Simulation summary

At the DFT (r2SCAN) level, the (010) facet of sodium gallate (NaGaO2) (Pna21) (7.2 Å film) shows an ionization potential of 6.05 eV. At the DFT (r2SCAN) level, Sc3RhGaAl2Sn2 (Amm2) shows a lattice constant a of 4.152 Å, a lattice constant b of 12.02 Å, a lattice constant c of 7.000 Å, a density of 5.691 g/cm³, a mean distance to the nearest neighbour of 2.682 Å and a shortest distance between two atoms of 2.590 Å. According to r²SCAN+SOC, a neutral Ba vacancy defect in BaIrRhP2 (I-4m2) (25-atom cell, from the pure elements) has a formation energy of 2.40 eV. At the DFT (r2SCAN) level, V6WMn (P4/mmm) shows a density of states within about 0.4 eV of the Fermi level of 1.188 states/eV per atom. At the PET-OMat-S (machine-learned potential) level, InGa4PN3Sb (Cm) shows a bulk modulus of 93 GPa. According to r²SCAN+rVV10, Mn2RhSe4 (P1) has a density of states within about 0.4 eV of the Fermi level of 0.383 states/eV per atom, a spin polarisation near the Fermi level of -32.80 % and a largest spin moment on one atom of 4.293 μB. At the vdW-DF level, a neutral Ag antisite on the Au site (site 4 of 5) in Au14AgAl (P4/mmm) (32-atom cell) shows a density of states within about 0.4 eV of the Fermi level of 0.287 states/eV per atom. According to PBEsol+DMFT, CrCoIr2 (P4/mmm) has a largest lasting moment of a d shell in the paramagnet of 1.159 μB, a largest instantaneous moment of a d shell of 2.351 μB and a mass enhancement of the quasiparticles of 1.873.